DFT results

Compound	Symmetry	Case	Method	Remark	Electron band mass [m0]
Pb<sub>2</sub>HfTiO<sub>6</sub>	#99	+1% biaxial strain in the (001) plane	SCAN	doubtful	1.05
Al<sub>2</sub>SeS	#187	-	PBE+D3(BJ)	-	0.80
PbSrTi<sub>2</sub>O<sub>6</sub>	#38	-	TPSS	doubtful	1.00
Rb<sub>2</sub>PtS<sub>2</sub>	#71	-1.2% uniaxial strain along [100]	r2SCAN meta-GGA	-	0.72
CuTe2I	P21/c	+6.75% shear strain between [001] and [010]	r²SCAN+D3(BJ)	doubtful	0.79
delafossite InAgO2	R-3m	-	DFT (PBE)	-	0.30
Ge3N4	P31c	-2% biaxial strain in the (0001) plane	DFT-LDA	-	0.29
NaZnHBr<sub>2</sub>	#47	-	DFT (PBEsol)	-	0.69